{"compound": "CuHg2GaTe4", "space_group": "I-42m", "method": "HSEsol", "theoretical energy band gap [eV]": 0.6}